DFT results

[DFT (r2SCAN)] SnZnS2 [P63mc]: hole mass (harmonic mean over directions) = 0.512 m_e
[DFT (r2SCAN)] orthorhombic ordered Hf0.25Zr0.25Ti0.5N [Pmm2, no. 25]: lattice constant a = 3.056 Å, lattice constant b = 5.285 Å, lattice constant c = 5.295 Å, density = 8.184 g/cm³, mean distance to the nearest neighbour = 2.182 Å